Calculated properties

Calculations on TiCo4Rh [F-43m] with r2SCAN yield a field gradient Vzz (Ti) of 0.00 ×10²¹ V/m², a field gradient Vzz (Co) of -5.36 ×10²¹ V/m², a field gradient's asymmetry (Co) of 0.00, a quadrupole coupling size (Co) of 54.4 MHz, a highest NQR line (Co) of 11.7 MHz and a field gradient Vzz (Rh) of 0.00 ×10²¹ V/m². Calculations on Hf₂Pt₉Zn [P4/mmm, #123] with r2SCAN yield a volume of 15.6 Å³ per atom. Calculations on LaCuSn [P63/mmc] with r2SCAN yield an elastic constant (C11) of 148 GPa, an elastic constant (C12) of 50.7 GPa, an elastic constant (C13) of 43.8 GPa, an elastic constant (C33) of 88.3 GPa and an elastic constant (C44) of 45.0 GPa. Calculations on Sr₂Pd₄AlSn₃ [P4̄m2, #115] with r2SCAN yield a width of hyperbolic range of 0.00 eV and a mean interband ε2 from 800 to 2500 nm of 33. Calculations on La₅Rh₂Bi [I4/mcm, #140] with r2SCAN yield a resistivity times mean free path along worst axis of 52.0 ×10⁻¹⁶ Ω m² and a spin polarisation of current of -11 %. With r2SCAN, we obtain for triclinic Rb-feldspar (RbAlSi₃O₈) a distance to the next valence band of 0.08 eV. With r2SCAN, we obtain for Ca₂MgCu₃ [P6₃/mmc, #194] a states at the Fermi level per eV per atom of its element (Ca 3d) of 0.71 and a states at the Fermi level per eV per atom of its element (Cu 3d) of 0.085. Calculations on CrThSe₃ [Pnma, #62] with HSE06 yield a calculated least direct gap of 1.83 eV and a calculated band gap with spin-orbit coupling of 1.62 eV. Calculations on Y₃IrPd₂Al₃ [P6̄2m, #189] with r2SCAN yield a width of hyperbolic range of 0.00 eV and a mean interband ε2 from 800 to 2500 nm of 39. Calculations on Rb₆ZnFeO₅ [Cm, #8] with r2SCAN+U yield a net moment of 0.00 μB per atom. With HSE06, we obtain for Ni₂InO₄ [Fd3̄m, #227] a calculated band gap of 0.00 eV. With r2SCAN, we obtain for LaSc₂Cu₉ [P6₃/mmc, #194] an interband ε2 (0.5 eV) of 111, an interband ε2 (0.75 eV) of 69, an interband ε2 (1 eV) of 42, an interband ε2 (1.25 eV) of 26, an interband ε2 (1.5 eV) of 20 and an interband ε2 (2 eV) of 11. With r2SCAN+rVV10, we obtain for Bi [Cmmm] a colour CIELAB (L*) of 98, a colour CIELAB (a*) of 0.00, a colour CIELAB (b*) of 0.00 and a colour CIELAB (C*) of 0.00. Calculations on Ta₅Ru₆In [P2/m, #10] with r2SCAN yield a field gradient Vzz (In) of -3.61 ×10²¹ V/m², a field gradient's asymmetry (In) of 0.56, a quadrupole coupling size (In) of 67.3 MHz and a highest NQR line (In) of 10.9 MHz. With r2SCAN, we obtain for TaBe₁₂ [I4/mmm, #139] a reflectance (450 nm) of 45 %, a reflectance (550 nm) of 53 %, a reflectance (633 nm) of 53 % and a reflectance (650 nm) of 54 %. Calculations on Ba₃Te₂O₉ [R3̄c, #167] with r2SCAN yield a nearest neighbours (Te–O) of 1.86 Å and a nearest neighbours (Ba–O) of 2.86 Å. With r2SCAN, we obtain for FePS [Pmn2₁, #31] an elastic constant (C44) of 162 GPa, an elastic constant (C55) of 163 GPa and an elastic constant (C66) of 106 GPa. With r2SCAN, we obtain for Hf2ZrNiIr2Al3 [Amm2] a states at the Fermi level of 0.42 per eV per atom. Calculations on Y₂ScIn₃Se₆ [C2/m, #12] with r2SCAN+rVV10 yield a distance to the next valence band of 1.56 eV. With r2SCAN, we obtain for Zr₂RhAu₆ [C2/m, #12] a field gradient Vzz (Zr) of -1.88 ×10²¹ V/m², a field gradient's asymmetry (Zr) of 0.03, a quadrupole coupling size (Zr) of 8.00 MHz, a highest NQR line (Zr) of 2.40 MHz, a field gradient Vzz (Rh) of -11.7 ×10²¹ V/m² and a field gradient's asymmetry (Rh) of 0.48. With r2SCAN, we obtain for monoclinic Pt₃Si a bulk modulus of 219 GPa. With r2SCAN, we obtain for PdTi₂Se₄ [C2/m, #12] an elastic constant (C46) of -2.7 GPa. Calculations on NiCu₂Au₄ [I4/mmm, #139] with r2SCAN yield a quadrupole coupling size (Cu) of 8.23 MHz and a highest NQR line (Cu) of 4.15 MHz. With r2SCAN+rVV10, we obtain for KCeMnTe₃ [Cmcm, #63] a volume of 34.9 Å³ per atom.